Calculated properties

## ScAl2Ge in I4/mmm
linear response in r2SCAN results
r2SCAN e-ph coupling parameter λ (incl. SOC correction, if any): 0.30

## SrLaGa3 in Cmcm, #63
linear response in r2SCAN results
r2SCAN e-ph coupling parameter λ (incl. SOC correction, if any): 0.51